Simulation summary

r2SCAN+rVV10 run on bare Ru(0001), reaction Hf(NMe2)4 → C8H23HfN4* + H* (by C-H scission; Hf(NMe2)4 = tetrakis(dimethylamido)hafnium) at a full inhibitor layer of ethanol (bound by EtOH → C2H5O* + ½ H2; 5.7 per nm²), less one molecule per cell,, 1.57 nm² cell (remark: an unconfirmed saddle; the inhibitors move aside, over an unknown barrier) finished: reacting C-H distance at the transition state = 1.68 Å, reacting H-Ru distance at the transition state = 2.24 Å, reacting C-Ru distance at the transition state = 2.42 Å